Simulation summary

* (110) ZnLa$_{5}$Te$_{4}$ surface in No. 87, LaTe termination above Te: r2SCAN+rVV10 shift of the outer La atoms toward the vacuum, relative to the slab midplane -0.23 Å, shift of the outer Te atoms toward the vacuum, relative to the slab midplane 0.14 Å
* AgK$_{2}$SbS$_{4}$ in No. 34, Ag on the K site (Ag$_{\mathrm{K}}$), Wyck. 2a, frac. coords. 0 0 0: r2SCAN+rVV10 with HSE06 band edges (remark: further charges may be stable) (0/−2) defect level above the top of the valence band 1.73 eV, (0/−2) defect level below the bottom of the conduction band 0.47 eV
* BaNb2O6 in C2221, (001) surface, ending in half a plane of O over O: DFT (r2SCAN) calculated electronic band gap of the surface 3.45 eV
* ScCuSrS$_{3}$ in No. 63, substitutional Li impurity at the Sr site (Li$_{\mathrm{Sr}}$): hybrid DFT (HSE06) (0/−1) defect level above the top of the valence band 0.03 eV, (0/−1) defect level below the bottom of the conduction band 1.86 eV